r²SCAN predicts that intermetallic BaPd$_{5}$Bi$_{3}$ (#63) has a formation energy from the elements of -0.46 eV/atom.
r²SCAN gives the strontium titanium hydride SrTi$_{2}$H$_{6}$ (#63) a theoretical density of 2.38 g/cc, a decomposition energy ΔE$_{d}$ (compound minus competing phases) of 273 meV/atom and an atomization energy per atom of 3.11 eV/atom.
r²SCAN gives the (01$\bar{1}$2) face of α-Rh$_{2}$O$_{3}$ a surface energy of 1.59 J m⁻².
r2SCAN+U gives Ni2WO6 (P-3) a calculated smallest direct band-gap energy E$_{g}$,dir of 1.82 eV.
r2SCAN+U gives BaCo$_{2}$GeO$_{6}$ (#63) a mean atomic volume of 13.0 Å^3/atom.
r2SCAN+U+rVV10 predicts that the zirconium vanadium oxide ZrV$_{2}$O$_{6}$ (#14) has a formation energy from the elements of -2.92 eV/atom.
r2SCAN+U predicts that Ti2RuO6 (Cmmm) has a compression modulus of 241 GPa.
r²SCAN gives Zr(HPO$_{4}$)F$_{2}$ (#3) a theoretical density of 3.50 g/cc, a decomposition energy ΔE$_{d}$ (compound minus competing phases) of 49 meV/atom and an atomization energy per atom of 5.57 eV/atom.
r2SCAN+DMFT at 600 K gives the nickel oxide Ni$_{5}$O$_{6}$ (#12) a DMFT fractional weight of one magnetic ion species in the states at the poorer gap edge of 29 %.
r2SCAN+rVV10 gives InRuO3 (P31c) a magnetic moment per atom of 0.00 Bohr magnetons per atom.
r2SCAN+rVV10 predicts that ZrTiW$_{2}$Mo$_{2}$O$_{14}$ (#2) (no spin) has a formation energy from the elements of -2.62 eV/atom.
r²SCAN predicts that Be7Ni8Cr14Sn2O40 (Pm) has a mean atomic volume of 9.7 Å^3/atom.